Computed values

compound  space group  case  functional  remark  result
low-density amorphous InGaZnO$_4$ (5.24 g/cm³)  -  O atom (bonded to 1 Ga and 2 Zn; 3.37 Å from the defect) at interstitial H (charge -1; as a hydroxyl; nearest metals Ga at 2.5 Å, Ga at 2.7 Å, In at 2.7 Å, Ga at 3.3 Å and Zn at 3.3 Å)  r²SCAN  such values missed their lab check; a learned potential made the glass; metals trap two of the electrons, and in HSE06 such forms are almost never as stable as charge +1; includes a lasting rearrangement of the glass  NQCC C_Q for ¹⁷O 5.15 MHz; η (EFG) 0.20
amorphous SiO$_2$ with 4.1×10¹⁴ OH/cm²  -  reaction O-H* + Mo(PhEt)2 → O-Mo(PhEt)(PhEt·H)* (Mo(PhEt)2 = bis(ethylbenzene)molybdenum) at a full inhibitor layer of trimethoxy(propyl)silane (bound by Si(nPr)(OMe)3 + H* → SiC5H13O2* + CH4O; 2.8 per nm²), less one molecule per cell,, 1.45 nm² cell  rev-vdW-DF2//r2SCAN+rVV10  not checked against measurements; a spectator ligand has slipped on or left its metal; one patch of a glass that a learned potential made; the slab has a lower form  reaction energy with the products still adsorbed, referenced to the separated reactants 0.45 eV
cyclo[CCCHCHCHCH](ads) → CCHCHCHCHC(ads) on Ru(10$\bar{1}$1)  -  -  harmonic transition-state theory on optB88-vdW//rev-vdW-DF2  the same calculation in rev-vdW-DF2 missed its lab check on barriers  200 °C forward rate constant, log10(k/s⁻¹) -0.1; 300 °C forward rate constant, log10(k/s⁻¹) 2.3; 400 °C forward rate constant, log10(k/s⁻¹) 4.0; log10 of the reverse rate coefficient in s⁻¹ at 300 °C -2.4
Si  No. 227  ordered alloy with bismuth at a site fraction x = 1/16 on the silicon sublattice, neutral Si15Bi cell of symmetry F-43m, in shear on (111) along [11-2], other stresses relaxed  RPBE  -  shear force per unit deformed area at 1.4% shear strain 0.47 GPa; shear force per unit deformed area at 3.5% shear strain 1.11 GPa; shear force per unit deformed area at 7% shear strain 2.01 GPa; shear force per unit deformed area at 10.5% shear strain 2.77 GPa; shear force per unit deformed area at 14% shear strain 3.67 GPa; shear force per unit deformed area at 17.5% shear strain 4.56 GPa